First-principles data

ordered In0.25Ga0.75SeTe [P1] by HSEsol -> mean electron effective mass 0.25 electron masses
KTlCl2 [Fm-3m] by WC -> mean electron effective mass 0.49 electron masses
In2Ga2TeS5 [Cm] by r2SCAN+D3(BJ) -> mean electron effective mass 0.23 electron masses
zirconium(IV) selenide [R-3m], free-standing 2D crystal, 4 layers by HSE06+D3 (remark: doubtful) -> mean electron effective mass 0.37 electron masses
LaTlSeTe [R3m] by HSE06 hybrid DFT -> mean electron effective mass 0.77 electron masses
BaGeAs2 [I-42d] by GAM (remark: doubtful: the gap is so narrow that the bands may be inverted) -> mean electron effective mass 0.34 electron masses
Li2TlCl3 [Immm] by vdW-DF-C09 -> mean electron effective mass 0.55 electron masses
MgCd2SSe2 [Immm] by OFR2 (remark: doubtful) -> mean electron effective mass 0.23 electron masses
Bi3SbSe4Cl4 [Cm] by rVV10 -> mean electron effective mass 0.28 electron masses
ordered Zr1.5Ti0.5Ni2InSb [C2] by DFT (PBEsol) (remark: doubtful) -> mean electron effective mass 0.52 electron masses
CdAl4Sb3AsSe [Pm] by r2SCAN meta-GGA -> mean electron effective mass 0.15 electron masses
YTlSeTe [P-6m2] by HSEsol -> mean electron effective mass 0.39 electron masses